Hf<sub>2</sub>Al (P6<sub>3</sub>/mmc, No. 194) (using the Nb<sub>2</sub>Al cell parameters) was studied in HSE06, where its density of states within about 0.2 eV of the Fermi level equals 0.659 states/eV per atom.
Cd<sub>2</sub>Zn<sub>3</sub>S<sub>3</sub>Se<sub>2</sub> (Imm2, No. 44) (ε<sub>biax</sub> = +1% in the (010) plane) was studied in r²SCAN, where its volume equals 23.3 Å³ per atom.
Y<sub>2</sub>CuIn (Fm-3m, No. 225) was studied in LDA, where its lowest optical phonon at the zone centre (negative if imaginary) equals 46.12 cm⁻¹.
Within r2SCAN+rVV10, PdSiS3 (C2/m) (-2.25% uniaxial strain along [010]) is found to have a volume of 20.5 Å³ per atom.